Formula; Space group; Theory; Calculated min. direct gap [eV]
ordered AlP₀.₂₅As₀.₇₅; Cm; PBE0@PBE; 3.177
SbIn₃O₆; R3; DFT-PBE; 1.738